Relaxed structures from a DFT study of a Si vacancy near the interface of HfSiO4 on Si(001)

They can include metastable forms and reference structures, such as a clean host or a free molecule. Learned potentials proposed many of the starting structures, and made any amorphous part.

A periodic cell (H4Hf19O88Si122, charge -4), relaxed in r2SCAN:
233
Lattice="10.8885 0 0 0 10.8885 0 -1.2979 0.0441 32.6726" pbc="T T T"
O 3.569 6.819 0.041
O 9.251 1.447 0.143
O 1.212 3.951 0.074
Si 0.251 5.228 0.505
Si 4.811 5.789 0.474
Si 5.634 10.256 0.489
Si 10.35 0.363 0.718
Si 8.11 2.509 0.67
Si 7.437 8.664 0.664
Si 2.281 2.899 0.784
Si 2.554 7.933 0.764
Si 6.485 1.252 1.806
Si 9.327 4.196 1.776
Si 6.449 6.886 1.83
Si 3.842 4.164 1.943
Si 3.844 9.54 1.885
Si 9.201 9.584 1.919
Si 1.046 1.419 2.074
Si 1.104 6.742 2.098
Si 7.897 5.514 3.144
Si 5.192 2.699 3.198
Si 7.863 0.039 3.328
Si 10.59 2.86 3.336
Si 5.138 8.169 3.334
Si 10.567 8.194 3.277
Si 2.464 10.891 3.275
Si 2.509 5.444 3.436
Si 6.569 4.103 4.544
Si 3.804 1.394 4.626
Si 9.205 6.843 4.636
Si 1.087 9.538 4.642
Si 9.236 1.436 4.654
Si 1.078 4.127 4.75
Si 3.822 6.851 4.748
Si 6.524 9.544 4.692
Si 5.129 0.02 6.02
Si 10.61 0.046 5.994
Si 2.428 2.704 6.045
Si 7.887 2.791 6.005
Si 5.229 5.449 5.992
Si 10.621 5.553 6.052
Si 2.425 8.197 6.065
Si 7.926 8.224 6.064
Si 6.514 1.403 7.337
Si 3.825 4.1 7.337
Si 1.12 1.303 7.431
Si 9.255 4.15 7.379
Si 6.558 6.825 7.39
Si 9.379 9.52 7.446
Si 3.729 9.612 7.435
Si 1.002 6.966 7.481
Si 2.441 5.501 8.645
Si 7.906 0.028 8.651
Si -0.286 2.729 8.705
Si 5.146 2.731 8.715
Si 5.134 8.189 8.707
Si 7.956 5.534 8.784
Si 2.172 10.641 8.922
Si 0.125 8.635 9.075
Si 3.731 1.305 9.953
Si 1.108 4.126 10.024
Si 9.401 7.012 9.976
Si 6.547 9.558 10.038
Si 9.233 1.35 10.074
Si 6.516 4.12 10.053
Si 3.731 6.86 10.084
Si -0.224 10.683 11.116
Si 2.215 8.31 11.187
Si -0.248 5.54 11.349
Si 5.135 0.025 11.361
Si 2.475 2.726 11.351
Si 7.841 2.712 11.4
Si 5.128 5.484 11.387
Si 7.93 8.199 11.4
Si 1.023 1.276 12.5
Si 9.261 4.127 12.625
Si 3.745 9.477 12.61
Si 6.506 6.844 12.729
Si 1.129 6.867 12.75
Si 9.27 9.627 12.726
Si 6.474 1.339 12.816
Si 3.808 4.103 12.784
Si -0.217 2.716 13.849
Si 2.419 0.02 13.915
Si 7.861 5.406 14.01
Si -0.32 8.193 14.097
Si 5.152 8.266 14.081
Si 5.138 2.736 14.203
Si 2.45 5.478 14.155
Si 7.856 10.853 14.188
Si 9.332 1.451 15.269
Si 1.048 4.015 15.364
Si 9.099 6.842 15.397
Si 1.145 9.58 15.375
Si 3.636 1.353 15.454
Si 6.593 4.072 15.532
Si 3.863 6.862 15.496
Si 6.505 9.496 15.663
Si -0.512 5.279 16.523
Si -0.112 0.213 16.615
Si 8.35 2.971 16.743
Si 5.626 5.879 16.679
Si 2.01 2.449 16.843
Si 7.315 7.552 16.846
Si 2.727 8.504 16.758
Si 4.874 10.778 16.788
O 9.348 4.203 17.241
O 0.903 1.287 17.475
O 3.814 9.634 17.566
H 9.989 10.353 17.63
O 0.302 6.123 17.676
O 5.324 0.817 18.096
O 8.187 2.071 18.093
H 5.264 5.529 18.079
O 2.396 3.001 18.343
O 2.08 8.161 18.261
O 7.612 7.515 18.498
Hf 0.569 7.145 19.255
O 3.128 0.629 19.625
Si 4.758 0.989 19.584
Hf 3.176 9.385 19.749
O -0.345 0.449 19.837
Hf 1.48 2.06 19.849
O 9.905 8.543 19.765
Hf 8.813 1.734 19.911
O 9.784 5.873 20.01
O -0.154 3.239 20.118
O 4.119 7.719 20.135
O 5.065 2.427 20.24
O 7.503 0.381 20.29
O 4.285 5.03 20.267
O 1.898 6.24 20.337
Hf 8.229 7.282 20.321
O 1.27 9.248 20.292
O 8.293 3.632 20.477
Si -0.238 9.835 20.48
O 5.189 10.525 20.45
Si 9.696 4.374 20.709
Si 3.465 6.352 20.747
O 2.649 3.118 21.045
Si 4.179 3.588 20.993
O 7.582 8.977 21.256
Si 6.606 10.355 21.406
O 7.02 6.216 21.656
O 1.347 0.935 21.884
O -0.634 9.877 22.049
O 9.312 1.65 22.113
O 3.152 9.749 22.05
O 9.959 4.716 22.288
O 3.571 6.54 22.336
O 9.265 7.347 22.369
O 4.847 3.862 22.494
O 6.89 0.546 22.639
O 5.721 9.231 22.589
Si 2.634 0.28 22.691
O 3.799 1.341 22.934
Si 7.989 1.652 23.11
Si 9.631 6.009 23.218
Hf 7.315 7.993 23.169
Hf -0.206 0.382 23.28
Hf 6.509 5.041 23.296
Hf 4.083 8.204 23.273
O 7.275 3.08 23.362
O 5.71 6.952 23.876
O 8.223 5.838 24.049
O 2.042 7.98 24.016
O 1.829 10.881 24.092
Hf 4.572 2.662 24.189
O 0.009 6.16 24.197
O 8.865 0.978 24.351
O 7.827 9.107 24.664
Si 1.31 6.807 24.882
O -0.259 10.01 24.943
O 5.67 1.278 25.018
O 3.965 9.187 25.141
O 5.605 4.372 25.177
O 2.41 5.656 25.218
O 3.004 3.109 25.321
Hf 1.733 9.424 25.71
Hf 8.847 10.305 25.784
Si 2.52 4.378 26.21
O 0.931 7.674 26.196
Si 5.898 1.072 26.582
Si 4.505 9.239 26.676
O 7.434 0.664 26.931
O 1.066 4.257 26.947
O -1.065 1.167 26.958
O 5.635 8.136 27.047
O 5.051 10.698 27.074
Hf 5.697 4.399 27.219
O 1.21 10.656 27.176
O 5.595 2.467 27.302
O 3.585 4.604 27.439
O 8.988 9.164 27.404
O 3.132 9.08 27.495
O 7.625 4.683 27.733
Si 0.207 0.767 27.822
O 1.122 2.006 28.413
O 5.191 6.129 28.649
Si 5.8 7.636 28.61
Hf 8.412 1.075 28.689
Hf 0.598 4.092 28.801
O 9.568 3.181 28.895
Si 8.49 8.87 28.907
Si 8.646 4.575 28.989
O 7.389 7.663 28.971
O 3.53 0.843 29.063
O -0.926 5.585 29.057
O -0.579 0.266 29.179
O 7.844 10.242 29.467
Si 2.304 1.688 29.595
O 5.25 3.794 29.551
O 1.62 5.708 29.649
O 4.914 8.565 29.564
Hf 3.681 5.039 29.738
Hf 3.362 9.784 29.719
O 7.165 2.062 29.768
O -1.078 8.485 29.829
O 2.41 3.302 29.898
O 1.637 8.784 29.946
O 7.719 4.534 30.325
Si 6.545 3.38 30.446
Hf 0.194 7.013 30.466
O 1.576 0.668 30.625
Hf 0.192 10.098 30.786
O 3.965 5.395 31.603
O 3.869 10.259 31.578
O -0.942 6.086 31.736
O 6.117 3.175 31.971
H 6.551 8.317 31.954
O -1.067 10.819 32.033
O 0.394 8.429 32.074
H 1.688 2.259 32.348

A periodic cell (H4Hf19O88Si122, charge -4), relaxed in r2SCAN:
233
Lattice="10.8885 0 0 0 10.8885 0 -1.2979 0.0441 32.6726" pbc="T T T"
O 3.545 6.804 0.033
O 9.233 1.432 0.137
O 1.183 3.946 0.08
Si 0.227 5.225 0.511
Si 4.79 5.776 0.477
Si 5.62 10.248 0.5
Si 10.335 0.353 0.715
Si 8.091 2.494 0.666
Si 7.412 8.643 0.679
Si 2.256 2.892 0.782
Si 2.544 7.923 0.769
Si 6.464 1.244 1.808
Si 9.297 4.179 1.779
Si 6.417 6.864 1.84
Si 3.823 4.148 1.943
Si 3.831 9.53 1.891
Si 9.181 9.576 1.918
Si 1.026 1.411 2.076
Si 1.091 6.731 2.102
Si 5.169 2.686 3.205
Si 7.849 5.473 3.152
Si 2.457 0.005 3.274
Si 7.843 0.029 3.329
Si 10.552 2.835 3.339
Si 5.1 8.139 3.341
Si 10.548 8.183 3.271
Si 2.49 5.432 3.438
Si 3.791 1.387 4.647
Si 6.534 4.07 4.586
Si 9.171 6.818 4.605
Si 1.075 9.533 4.623
Si 9.183 1.433 4.678
Si 1.064 4.092 4.732
Si 6.479 9.538 4.671
Si 3.814 6.804 4.777
Si 5.153 0.034 6.033
Si 10.616 0.056 5.975
Si 10.55 5.484 6.006
Si 2.43 8.219 6.049
Si 7.847 8.164 6.015
Si 2.436 2.73 6.056
Si 7.798 2.719 6.068
Si 5.157 5.367 6.057
Si 9.248 9.56 7.319
Si 1.122 1.325 7.415
Si 9.2 4.107 7.379
Si 1.04 6.848 7.352
Si 6.511 6.778 7.394
Si 3.75 9.624 7.424
Si 6.361 1.446 7.492
Si 3.857 3.964 7.492
Si 7.856 0.031 8.645
Si 2.441 5.464 8.641
Si -0.267 2.754 8.7
Si -0.272 8.235 8.708
Si 5.155 8.21 8.71
Si 7.818 5.397 8.792
Si 2.668 0.271 8.882
Si 4.659 2.3 9.17
Si 9.215 1.381 10.027
Si 6.347 3.946 10
Si 3.774 6.824 10.045
Si 9.238 6.848 10.033
Si 1.161 9.626 9.976
Si 1.138 4.115 10.054
Si 6.523 9.596 10.077
Si 5.101 0.259 11.147
Si 2.735 2.734 11.117
Si -0.249 0.04 11.342
Si 7.822 2.717 11.395
Si -0.241 5.514 11.353
Si 5.159 5.457 11.383
Si 2.455 8.24 11.403
Si 7.902 8.215 11.405
Si 1.243 1.464 12.487
Si 9.265 4.116 12.625
Si 3.939 9.667 12.6
Si 6.51 6.841 12.73
Si 6.474 1.308 12.777
Si 3.801 4.111 12.754
Si 1.105 6.848 12.79
Si 9.274 9.595 12.768
Si -0.152 2.754 13.839
Si 2.496 0.081 13.914
Si 7.883 5.414 14.01
Si -0.284 8.214 14.142
Si 5.188 8.3 14.08
Si 5.175 2.758 14.164
Si 2.508 5.498 14.161
Si 7.887 10.899 14.191
Si 9.394 1.478 15.256
Si 1.08 4.058 15.365
Si 9.116 6.852 15.403
Si 1.213 9.628 15.36
Si 3.695 1.402 15.465
Si 6.615 4.08 15.528
Si 3.893 6.904 15.502
Si 6.549 9.523 15.659
Si -0.487 5.301 16.53
Si -0.052 0.252 16.603
Si 8.384 2.987 16.734
Si 5.651 5.893 16.672
Si 2.064 2.495 16.848
Si 7.336 7.565 16.849
Si 2.786 8.549 16.756
Si 4.925 10.824 16.799
O 9.379 4.22 17.243
O 0.956 1.329 17.467
O 3.87 9.678 17.578
H 10.061 10.376 17.615
O 0.333 6.151 17.673
O 5.372 0.863 18.107
O 8.232 2.079 18.08
H 5.292 5.563 18.078
O 2.118 8.205 18.25
O 2.435 3.046 18.349
O 7.644 7.543 18.497
Hf 0.606 7.183 19.245
O 3.163 0.666 19.626
Si 4.794 1.024 19.592
O -0.312 0.478 19.829
O 9.937 8.572 19.76
Hf 3.214 9.42 19.753
Hf 8.845 1.758 19.906
Hf 1.515 2.095 19.851
O 9.818 5.903 20.004
O -0.121 3.269 20.115
O 4.153 7.75 20.131
O 7.534 0.406 20.288
O 5.098 2.46 20.252
O 4.318 5.061 20.27
O 1.932 6.274 20.323
Hf 8.261 7.308 20.322
O 1.302 9.277 20.285
O 8.325 3.659 20.46
Si -0.205 9.865 20.474
O 5.219 10.554 20.452
Si 9.725 4.403 20.7
Si 3.497 6.384 20.743
Si 4.209 3.62 21
O 2.678 3.153 21.05
O 7.611 9.002 21.254
Si 6.636 10.381 21.407
O 7.05 6.239 21.655
O 1.375 0.964 21.882
O 3.179 9.778 22.048
O -0.604 9.905 22.043
O 9.341 1.676 22.109
O 9.979 4.742 22.281
O 3.594 6.572 22.331
O 9.293 7.373 22.365
O 4.871 3.893 22.503
O 6.919 0.574 22.637
O 5.749 9.256 22.588
Si 2.659 0.308 22.69
O 3.824 1.371 22.932
Si 8.019 1.678 23.107
Si 9.656 6.034 23.213
Hf 7.341 8.016 23.167
Hf -0.18 0.407 23.279
Hf 6.536 5.064 23.3
Hf 4.11 8.231 23.274
O 7.31 3.109 23.359
O 5.734 6.976 23.873
O 8.249 5.869 24.048
O 2.069 8.001 24.016
O 1.853 10.905 24.09
Hf 4.587 2.689 24.197
O 0.036 6.18 24.188
O 8.893 1.003 24.348
O 7.85 9.132 24.66
Si 1.332 6.829 24.88
O -0.236 10.032 24.939
O 5.685 1.298 25.015
O 3.987 9.21 25.14
O 5.627 4.392 25.179
O 2.427 5.674 25.224
O 3.015 3.128 25.323
Hf 1.753 9.444 25.709
Hf 8.87 10.327 25.784
Si 2.53 4.395 26.214
O 0.946 7.696 26.191
Si 5.913 1.089 26.579
Si 4.522 9.255 26.677
O 7.451 0.684 26.926
O 1.076 4.271 26.95
O -1.049 1.179 26.961
O 5.648 8.147 27.047
O 5.071 10.713 27.074
Hf 5.708 4.415 27.226
O 1.221 10.664 27.181
O 5.602 2.483 27.298
O 3.594 4.619 27.443
O 9.001 9.179 27.402
O 3.146 9.095 27.49
O 7.634 4.691 27.743
Si 0.219 0.775 27.828
O 1.134 2.015 28.416
Si 5.811 7.649 28.611
Hf 8.423 1.083 28.69
O 5.201 6.142 28.653
Hf 0.606 4.099 28.804
O 9.576 3.184 28.903
Si 8.503 8.879 28.905
Si 8.653 4.577 29.001
O 7.4 7.673 28.968
O 3.543 0.85 29.069
O -0.92 5.588 29.07
O -0.569 0.275 29.183
O 5.257 3.805 29.546
O 7.854 10.249 29.465
Si 2.316 1.695 29.598
O 4.923 8.579 29.562
Hf 3.686 5.048 29.74
O 1.623 5.713 29.654
Hf 3.367 9.791 29.724
O 7.166 2.066 29.761
O -1.067 8.49 29.829
O 2.419 3.309 29.901
O 1.644 8.787 29.955
O 7.723 4.531 30.336
Si 6.546 3.38 30.445
Hf 0.196 7.014 30.481
O 1.587 0.669 30.623
Hf 0.198 10.101 30.79
O 3.959 5.393 31.606
O 3.867 10.251 31.584
O -0.954 6.091 31.746
O 6.104 3.163 31.964
H 6.528 8.29 31.971
O -1.071 10.815 32.034
O 0.387 8.436 32.084
H 1.648 2.264 32.331

A periodic cell (H4Hf19O88Si122, charge -3, net moment 1 μB), relaxed in r2SCAN:
233
Lattice="10.8885 0 0 0 10.8885 0 -1.2979 0.0441 32.6726" pbc="T T T"
O 3.531 6.857 0.048
O 1.186 3.981 0.087
O 9.219 1.475 0.153
Si 0.226 5.26 0.5
Si 4.771 5.829 0.478
Si 5.579 10.291 0.49
Si 10.305 0.381 0.725
Si 8.071 2.535 0.661
Si 7.379 8.702 0.686
Si 2.269 2.959 0.817
Si 2.514 7.969 0.764
Si 6.435 1.296 1.8
Si 9.283 4.231 1.756
Si 6.383 6.937 1.862
Si 3.799 9.575 1.898
Si 3.8 4.254 1.996
Si 9.118 9.63 1.957
Si 1.023 1.442 2.057
Si 1.061 6.778 2.1
Si 7.844 5.54 3.127
Si 5.158 2.754 3.191
Si 2.431 0.041 3.285
Si 10.552 2.882 3.298
Si 10.509 8.221 3.263
Si 7.752 0.071 3.37
Si 5.064 8.217 3.376
Si 2.476 5.561 3.498
Si 3.805 1.433 4.615
Si 9.181 1.476 4.62
Si 6.523 4.157 4.554
Si 9.133 6.87 4.613
Si 1.044 9.542 4.617
Si 1.045 4.149 4.705
Si 6.352 9.627 4.783
Si 3.743 7.003 4.878
Si 10.593 0.082 5.918
Si 2.412 2.737 5.985
Si 7.854 2.811 5.983
Si 5.173 5.515 6.002
Si 10.543 5.52 5.984
Si 7.797 8.224 6.019
Si 4.901 0.056 6.197
Si 2.394 8.463 6.24
Si 1.277 1.159 7.31
Si 6.502 1.402 7.296
Si 3.823 4.093 7.321
Si 1.05 6.859 7.316
Si 9.263 9.565 7.3
Si 9.271 4.094 7.357
Si 6.44 6.907 7.436
Si 3.058 10.27 8.046
Si 7.878 0.014 8.644
Si -0.168 2.634 8.639
Si 2.457 5.481 8.643
Si 5.189 2.735 8.693
Si 7.887 5.475 8.729
Si -0.272 8.197 8.691
Si 4.97 8.375 8.736
Si 3.854 1.164 9.817
Si 1.31 9.507 9.842
Si 9.29 1.324 9.999
Si 1.163 4.051 9.994
Si 6.554 4.065 10.069
Si 3.824 6.796 10.061
Si 9.29 6.821 10.051
Si 6.572 9.507 10.05
Si 2.581 2.629 11.24
Si -0.157 10.816 11.236
Si -0.199 5.435 11.346
Si 5.233 0.025 11.358
Si 7.918 2.659 11.395
Si 5.191 5.432 11.406
Si 2.441 8.131 11.404
Si 7.938 8.156 11.422
Si 1.167 1.326 12.56
Si 9.299 4.079 12.648
Si 3.873 9.526 12.682
Si 9.345 9.527 12.731
Si 6.549 1.315 12.828
Si 3.875 4.018 12.75
Si 1.116 6.763 12.807
Si 6.539 6.803 12.767
Si -0.161 2.703 13.86
Si 7.908 5.371 14.012
Si 2.488 10.896 13.953
Si 2.527 5.404 14.133
Si -0.265 8.139 14.145
Si 5.21 8.226 14.105
Si 5.208 2.699 14.209
Si 7.937 10.821 14.159
Si 9.391 1.42 15.256
Si 1.108 3.983 15.362
Si 9.135 6.792 15.414
Si 1.21 9.55 15.379
Si 3.703 1.335 15.473
Si 6.658 4.038 15.534
Si 3.904 6.829 15.492
Si 6.58 9.453 15.649
Si -0.448 5.246 16.514
Si -0.06 0.184 16.583
Si 8.407 2.937 16.726
Si 5.673 5.841 16.655
Si 2.79 8.48 16.75
Si 2.066 2.419 16.832
Si 7.356 7.505 16.832
Si 4.947 10.754 16.776
O 9.424 4.152 17.22
O 0.953 1.261 17.423
O 3.895 9.597 17.528
H 10.038 10.319 17.592
O 0.37 6.094 17.656
H 5.282 5.479 18.043
O 5.384 0.792 18.085
O 8.226 2.032 18.062
O 2.132 8.147 18.241
O 2.432 2.981 18.326
O 7.648 7.514 18.477
Hf 0.606 7.135 19.238
O 3.167 0.62 19.593
Si 4.798 0.98 19.567
O 9.939 8.533 19.745
O -0.313 0.439 19.808
Hf 3.218 9.38 19.753
Hf 8.845 1.719 19.895
Hf 1.517 2.057 19.855
O 9.817 5.869 19.983
O -0.113 3.236 20.106
O 4.159 7.713 20.123
O 5.097 2.423 20.216
O 7.528 0.377 20.278
O 4.318 5.029 20.257
O 1.933 6.242 20.326
Hf 8.257 7.278 20.313
O 1.303 9.236 20.264
O 8.33 3.623 20.436
O 5.216 10.519 20.441
Si -0.204 9.826 20.458
Si 9.728 4.369 20.686
Si 3.501 6.351 20.742
O 2.686 3.116 21.034
Si 4.219 3.584 20.979
O 7.605 8.973 21.243
Si 6.631 10.352 21.402
O 7.046 6.21 21.641
O 1.375 0.929 21.855
O 3.177 9.745 22.031
O -0.601 9.872 22.027
O 9.34 1.642 22.087
O 9.976 4.715 22.266
O 3.601 6.546 22.329
O 9.29 7.344 22.342
O 4.876 3.855 22.483
O 6.913 0.556 22.626
O 5.746 9.234 22.585
Si 2.656 0.275 22.673
O 3.813 1.343 22.922
Si 8.018 1.659 23.089
Si 9.656 6.01 23.197
Hf 7.341 7.989 23.16
Hf -0.187 0.378 23.262
O 7.33 3.099 23.337
Hf 6.538 5.034 23.29
Hf 4.112 8.204 23.28
O 5.734 6.956 23.871
O 8.248 5.852 24.033
O 2.065 7.99 24.007
O 1.841 10.881 24.069
Hf 4.548 2.678 24.186
O 0.035 6.163 24.171
O 8.89 0.984 24.331
O 7.851 9.115 24.644
Si 1.325 6.819 24.869
O -0.246 10.018 24.932
O 5.664 1.308 25.009
O 3.97 9.202 25.146
O 5.609 4.373 25.164
O 2.424 5.67 25.219
O 2.988 3.12 25.325
Hf 1.732 9.439 25.701
Hf 8.855 10.317 25.772
Si 2.512 4.394 26.213
O 0.935 7.688 26.18
Si 5.894 1.095 26.571
Si 4.502 9.267 26.682
O 7.429 0.671 26.91
O -1.071 1.187 26.948
O 1.056 4.283 26.945
O 5.637 8.173 27.061
O 5.028 10.737 27.073
Hf 5.688 4.419 27.211
O 1.208 10.682 27.163
O 5.607 2.489 27.303
O 3.577 4.614 27.443
O 8.98 9.175 27.395
O 3.131 9.098 27.506
O 7.608 4.718 27.737
Si 0.201 0.789 27.812
O 1.104 2.03 28.421
O 5.172 6.154 28.65
Si 5.791 7.658 28.619
Hf 8.399 1.097 28.67
Hf 0.584 4.12 28.797
O 9.554 3.211 28.886
Si 8.476 8.891 28.898
Si 8.63 4.603 28.991
O 7.379 7.682 28.98
O 3.481 0.853 29.098
O -0.941 5.614 29.069
O -0.593 0.284 29.167
O 7.829 10.267 29.449
Si 2.264 1.716 29.625
O 5.233 3.816 29.551
O 1.606 5.742 29.648
O 4.905 8.581 29.583
Hf 3.667 5.062 29.741
Hf 3.345 9.788 29.709
O 7.156 2.081 29.763
O -1.096 8.513 29.828
O 2.386 3.334 29.907
O 1.604 8.826 29.947
O 7.704 4.552 30.329
Si 6.531 3.397 30.437
Hf 0.174 7.045 30.458
O 1.507 0.743 30.678
Hf 0.159 10.139 30.791
O 3.936 5.424 31.618
O 3.815 10.275 31.585
O -0.964 6.125 31.744
O 6.087 3.191 31.961
H 6.497 8.326 31.988
O -1.131 10.803 32.047
O 0.369 8.469 32.077
H 1.743 2.35 32.406

A periodic cell (H4Hf19O88Si122), relaxed in r2SCAN:
233
Lattice="10.8885 0 0 0 10.8885 0 -1.2979 0.0441 32.6726" pbc="T T T"
O 1.218 3.949 0.112
O 3.586 6.805 0.11
O 9.252 1.425 0.17
Si 0.254 5.23 0.491
Si 4.825 5.767 0.463
Si 5.634 10.25 0.478
Si 10.341 0.334 0.726
Si 8.111 2.497 0.66
Si 2.549 7.926 0.749
Si 7.436 8.657 0.669
Si 2.289 2.887 0.786
Si 6.509 1.237 1.832
Si 9.333 4.176 1.762
Si 6.447 6.879 1.824
Si 3.853 4.147 1.949
Si 3.838 9.541 1.871
Si 9.161 9.583 1.964
Si 1.048 1.399 2.064
Si 1.1 6.741 2.098
Si 7.889 5.49 3.107
Si 5.199 2.676 3.198
Si 10.585 2.823 3.316
Si 5.119 8.174 3.307
Si 10.558 8.19 3.271
Si 2.47 10.886 3.267
Si 7.852 0.033 3.406
Si 2.505 5.435 3.421
Si 6.581 4.082 4.519
Si 3.806 1.376 4.63
Si 9.177 6.825 4.584
Si 1.089 9.538 4.626
Si 9.301 1.415 4.713
Si 1.074 4.085 4.705
Si 3.828 6.85 4.722
Si 6.421 9.548 4.731
Si 5.25 5.464 5.937
Si 2.482 2.739 6.021
Si 7.87 2.744 5.985
Si 10.546 5.457 5.955
Si 2.39 8.175 6.032
Si 7.872 8.199 5.991
Si -0.116 0.069 6.092
Si 4.988 10.881 6.137
Si 6.482 1.383 7.325
Si 3.86 4.15 7.286
Si 9.236 4.092 7.341
Si 1.016 6.786 7.309
Si 9.287 9.567 7.301
Si 6.536 6.827 7.353
Si 1.35 1.4 7.582
Si 3.515 9.526 7.593
Si 7.885 0.02 8.634
Si 2.444 5.469 8.635
Si -0.24 2.753 8.718
Si 5.162 2.783 8.664
Si 7.893 5.46 8.732
Si -0.285 8.175 8.661
Si 5.112 8.172 8.723
Si 3.591 1.454 9.743
Si 1.302 9.482 9.758
Si 9.258 1.349 10.003
Si 1.088 4.166 10.043
Si 9.233 6.869 10.041
Si 6.502 9.579 10.009
Si 6.531 4.081 10.061
Si 3.793 6.768 10.064
Si 5.021 0.086 11.2
Si -0.143 10.856 11.186
Si 2.5 2.805 11.331
Si 7.867 2.675 11.392
Si 5.175 5.447 11.413
Si -0.282 5.522 11.374
Si 2.422 8.155 11.37
Si 7.872 8.226 11.394
Si 1.124 1.377 12.559
Si 9.239 4.112 12.641
Si 3.814 9.573 12.642
Si 6.41 1.348 12.729
Si 6.506 6.849 12.748
Si 9.312 9.579 12.68
Si 3.839 4.118 12.806
Si 1.063 6.823 12.795
Si -0.226 2.741 13.876
Si 2.442 0.047 13.958
Si 7.857 5.407 14.026
Si -0.321 8.194 14.125
Si 5.163 8.276 14.087
Si 7.846 10.87 14.075
Si 5.153 2.737 14.208
Si 2.471 5.487 14.163
Si 9.283 1.453 15.22
Si 1.057 4.035 15.366
Si 9.098 6.836 15.402
Si 1.148 9.581 15.364
Si 3.662 1.378 15.474
Si 6.596 4.079 15.549
Si 3.852 6.898 15.5
Si 6.539 9.513 15.619
Si -0.162 0.201 16.546
Si -0.489 5.304 16.543
Si 5.619 5.897 16.669
Si 1.995 2.445 16.849
Si 8.359 2.969 16.756
Si 2.735 8.545 16.79
Si 4.907 10.799 16.788
Si 7.327 7.559 16.853
O 9.367 4.204 17.2
O 0.856 1.292 17.304
O 3.864 9.643 17.489
O 0.334 6.166 17.648
H 9.955 10.349 17.575
O 5.359 0.821 18.086
O 8.227 2.046 18.069
H 5.228 5.556 18.06
O 2.354 2.967 18.34
O 2.066 8.229 18.254
O 7.627 7.552 18.471
Hf 0.581 7.168 19.28
O 3.147 0.647 19.596
Si 4.781 1.004 19.581
O -0.311 0.455 19.818
O 9.911 8.567 19.751
Hf 8.839 1.728 19.932
Hf 3.192 9.422 19.874
Hf 1.512 2.103 19.967
O 9.803 5.892 19.983
O -0.12 3.268 20.131
O 4.154 7.738 20.056
O 5.085 2.451 20.212
O 4.335 5.053 20.241
O 7.506 0.398 20.285
O 1.946 6.259 20.295
Hf 8.234 7.299 20.34
O 1.27 9.216 20.329
O 8.318 3.641 20.428
Si -0.23 9.845 20.489
O 5.197 10.545 20.454
Si 9.707 4.396 20.7
Si 3.516 6.381 20.712
Si 4.241 3.624 20.995
O 2.7 3.175 21.075
O 7.589 8.995 21.253
Si 6.616 10.373 21.424
O 7.042 6.231 21.642
O 1.382 0.952 21.877
O 3.169 9.765 22.041
O 9.332 1.663 22.093
O -0.631 9.907 22.051
O 9.952 4.741 22.275
O 3.617 6.596 22.292
O 9.288 7.369 22.329
O 4.898 3.884 22.491
O 6.909 0.578 22.639
O 5.732 9.253 22.598
Si 2.661 0.298 22.706
O 3.827 1.358 22.919
Si 8.019 1.673 23.109
Si 9.657 6.044 23.203
Hf 7.342 8.01 23.18
Hf -0.189 0.394 23.302
Hf 6.551 5.046 23.316
Hf 4.127 8.201 23.324
O 7.338 3.117 23.357
O 5.733 6.97 23.889
O 8.247 5.906 24.04
O 2.079 7.993 24.019
O 1.846 10.896 24.092
Hf 4.569 2.687 24.194
O 0.041 6.19 24.167
O 8.899 0.995 24.343
O 7.842 9.14 24.652
Si 1.337 6.82 24.877
O -0.24 10.023 24.949
O 5.675 1.315 25.017
O 5.623 4.388 25.166
O 2.429 5.662 25.22
O 3.964 9.205 25.18
O 3.011 3.117 25.333
Hf 1.737 9.436 25.722
Hf 8.858 10.321 25.795
Si 2.523 4.388 26.217
O 0.955 7.682 26.195
Si 5.904 1.1 26.581
Si 4.518 9.27 26.708
O 7.438 0.674 26.921
O 1.067 4.268 26.948
O -1.063 1.171 26.964
O 5.648 8.17 27.084
O 5.044 10.74 27.084
Hf 5.706 4.424 27.21
O 1.2 10.633 27.213
O 5.623 2.497 27.312
O 8.978 9.168 27.405
O 3.585 4.609 27.454
O 3.156 9.1 27.55
Si 0.203 0.768 27.832
O 7.62 4.711 27.753
O 1.121 2.006 28.422
Si 5.799 7.644 28.637
Hf 8.399 1.087 28.685
O 5.186 6.136 28.658
Hf 0.594 4.09 28.795
O 9.563 3.199 28.9
Si 8.475 8.881 28.906
Si 8.638 4.59 29.005
O 7.387 7.667 29.003
O 3.518 0.834 29.097
O -0.931 5.602 29.083
O -0.595 0.286 29.197
O 7.836 10.254 29.469
Si 2.293 1.69 29.612
O 5.241 3.796 29.576
O 4.911 8.556 29.615
Hf 3.68 5.038 29.72
O 1.613 5.714 29.658
Hf 3.354 9.768 29.695
O 7.167 2.061 29.799
O -1.086 8.499 29.829
O 2.398 3.307 29.912
O 1.615 8.784 29.956
O 7.716 4.537 30.349
Hf 0.169 7.007 30.422
Si 6.542 3.384 30.452
O 1.548 0.683 30.655
Hf 0.183 10.097 30.767
O 3.97 5.384 31.614
O 3.863 10.274 31.594
O -0.954 6.092 31.751
O 6.114 3.171 31.99
H 6.594 8.307 31.979
O 0.403 8.412 32.08
O -1.076 10.739 32.084
H 1.705 2.244 32.364
